{"compound": "AlH(CH3)2* → Al(CH3)2* + H* on Al-terminated θ-CuAl2(001) with 6.8 I/nm² preadsorbed", "system": "1.46 nm² cell", "method": "rev-vdW-DF2", "remark": "this method puts whole depositions too far uphill; the surface itself rearranges; an adsorbed state may be short-lived", "surface reaction energy ΔE, each adsorbate in its own cell [eV]": -0.31}
{"compound": "m-phase HfO2(001) on an amorphous SiO2 layer", "system": "O atom (bonded to 4 Hf at 2.14 to 2.31 Å; 2.3 Å from the defect's centre; 5.2 Å into the monoclinic HfO2 from the interface) at an O vacancy (charge +1; spin moment 1 μB; 5.9 Å into the monoclinic HfO2 from the interface) in a stack", "method": "PBEsol ΔSCF on HSE06 geometries", "remark": "atoms' shifts narrowly missed their lab check; one small model of the interface; the mean of any spin-split line", "O 1s core-level shift relative to the mean binding energy inside the defect-free monoclinic HfO2 [eV]": 0.67}
{"compound": "GaP", "system": "Pt at the Ga position (PtGa), charge +1, spin 1, about Cs symmetry, nucleus: Ga with 4 P at 2.35 to 2.38 Å, 3.86 Å from the atom with the most spin, mean of 2 alike", "method": "hybrid DFT (HSE06)", "remark": "the ground state is unsure; rough, as it's sensitive to the k-mesh; the isotropic part lacks core polarization", "isotropic hf interaction constant a of ⁶⁹Ga [MHz]": 26.6, "dipolar hyperfine coupling T(⁶⁹Ga) (A∥ = A_iso + 2T) [MHz]": 3.71}
{"compound": "amorphous In-Zn oxide (In:Zn = 2:1)", "system": "In atom (with a share of the trapped electrons; neighbours O at 2.08, 2.09 and 2.28 Å; nearest metal Zn at 2.60 Å; 2.93 Å from the defect) at interstitial H (charge -1; as a hydroxyl; nearest metals Zn at 2.4 Å, In at 2.8 Å, In at 2.9 Å, In at 3.0 Å and In at 3.1 Å)", "method": "HSE06 on r²SCAN geometries", "remark": "such values missed their lab check, which had only other elements; a learned potential made the glass; metals trap two of the electrons, and in HSE06 such forms are almost never as stable as charge +1; the sign means little, as η is near 1", "¹¹⁵In nuclear quadrupole coupling constant (C_Q) [MHz]": 377, "asymmetry η_Q of the quadrupole coupling tensor": 0.87}